Computed values

[r2SCAN] Al7Cu5Zr (Imm2, no. 44): Zr 4d orbital occupancy per atom = 3.4, barycentre of the filled part of the Zr 4d band referenced to the Fermi energy = -2.26 eV, Cu 3d orbital occupancy per atom = 9.7, barycentre of the filled part of the Cu 3d band referenced to the Fermi energy = -4.21 eV, Al 3p orbital occupancy per atom = 2.4, barycentre of the filled part of the Al 3p band referenced to the Fermi energy = -4.31 eV
[r2SCAN+rVV10] whewellite (CaC2O4·H2O): H 1s orbital occupancy per atom = 0.4, hydrogen 1s band centre (filled states only, valence band top at zero) = -6.68 eV, C 2p orbital occupancy per atom = 1.9, carbon 2p band centre (filled states only, valence band top at zero) = -6.05 eV, O 2p orbital occupancy per atom = 4.8, oxygen 2p band centre (filled states only, valence band top at zero) = -3.09 eV
[r2SCAN+rVV10] C12H20AuF6N4Sb (P-1): F 2p orbital occupancy per atom = 5.6, fluorine 2p band centre (filled states only, valence band top at zero) = -4.57 eV
[r2SCAN] AuCoLa2 (Amm2, no. 38): La 5d orbital occupancy per atom = 2.3, barycentre of the filled part of the La 5d band referenced to the Fermi energy = -2.01 eV, La 4f orbital occupancy per atom = 0.2, barycentre of the filled part of the La 4f band referenced to the Fermi energy = -1.64 eV, Co 3d orbital occupancy per atom = 8.0, barycentre of the filled part of the Co 3d band referenced to the Fermi energy = -1.50 eV
[r2SCAN] SnSO4 (P21/c, no. 14): O 2p orbital occupancy per atom = 4.9, oxygen 2p band centre (filled states only, valence band top at zero) = -3.47 eV
[r2SCAN+rVV10] Nb2TiTe6 (C2/m, no. 12): Ti 3d orbital occupancy per atom = 2.8, barycentre of the filled part of the Ti 3d band referenced to the Fermi energy = -2.32 eV, Nb 4d orbital occupancy per atom = 4.3, barycentre of the filled part of the Nb 4d band referenced to the Fermi energy = -2.56 eV, Te 5s orbital occupancy per atom = 1.8, barycentre of the filled part of the Te 5s band referenced to the Fermi energy = -11.32 eV
[r2SCAN] Ga2In3Mg3 (C2/m, no. 12): Ga 4p orbital occupancy per atom = 2.2, barycentre of the filled part of the Ga 4p band referenced to the Fermi energy = -3.57 eV
[r2SCAN+rVV10] LaTl2CsI6 (R3, no. 146): Cs 5p orbital occupancy per atom = 6.0, cesium 5p band centre (filled states only, valence band top at zero) = -7.73 eV, Tl 6s orbital occupancy per atom = 2.0, thallium 6s band centre (filled states only, valence band top at zero) = -3.92 eV, Tl 6p orbital occupancy per atom = 1.0, La 5d orbital occupancy per atom = 1.7
[r2SCAN+U] SnMn2NiO6 (P1, no. 1): Ni 3d orbital occupancy per atom = 8.2, nickel 3d band centre (filled states only, valence band top at zero) = -3.53 eV, Mn 3d orbital occupancy per atom = 4.9, manganese 3d band centre (filled states only, valence band top at zero) = -4.13 eV, Sn 5s orbital occupancy per atom = 0.6, tin 5s band centre (filled states only, valence band top at zero) = -7.71 eV
[r2SCAN] ZnCuRhBa (R3m, no. 160): Ba 5p orbital occupancy per atom = 6.0, barycentre of the filled part of the Ba 5p band referenced to the Fermi energy = -13.88 eV, Rh 4d orbital occupancy per atom = 8.9, barycentre of the filled part of the Rh 4d band referenced to the Fermi energy = -1.98 eV, Cu 3d orbital occupancy per atom = 9.8, barycentre of the filled part of the Cu 3d band referenced to the Fermi energy = -3.00 eV
[r2SCAN] Cu2Pt2La3Ge4 (Immm, no. 71): La 5d orbital occupancy per atom = 2.2, barycentre of the filled part of the La 5d band referenced to the Fermi energy = -2.35 eV, La 4f orbital occupancy per atom = 0.2, barycentre of the filled part of the La 4f band referenced to the Fermi energy = -1.96 eV, Pt 5d orbital occupancy per atom = 8.9, barycentre of the filled part of the Pt 5d band referenced to the Fermi energy = -3.74 eV
[r2SCAN+rVV10] GeSiF6 (Fmmm): F 2p orbital occupancy per atom = 5.6, fluorine 2p band centre (filled states only, valence band top at zero) = -3.57 eV